First-principles data

Within rev-vdW-DF2, the surface reaction CuF(ads) → Cu(ads) + F(ads) on Cu(111) is found to have a Cu-F distance in the transition state (breaking bond) of 2.37 Å, a magnitude of the transition state's imaginary frequency (rigid slab) of 70 cm-1, a net Bader charge on the adsorbate in the transition state of -0.53 e and a zero-point correction to the forward barrier of -0.02 eV.